CaF2-type CoSi2 by GGA-PBEsol => D(E) averaged from about 0.2 eV below to about 0.2 eV above EF 0.339 states/eV per atom, mean Fermi velocity ⟨vF⟩ 7.552 10⁵ m/s
SbCoO3 (P4mm), at 6 GPa by GGA-PBE => D(E) averaged from about 0.2 eV below to about 0.2 eV above EF 0.373 states/eV per atom